crystal  space group  system  theory  avg. NN distance rNN [Å]  film thickness t from the outermost nuclear positions [Å]  shortest interatomic contact [Å]
Zn₄SSe₃  P3m1, #156  (112̄0) surface, 7.9 Å thick film  DFT-HSE06  2.365  6.397  2.255
MgPt₂Ni  I4/mmm, #139  (100) surface, 5.9 Å thick film  DFT-r2SCAN  2.611  4.319  2.540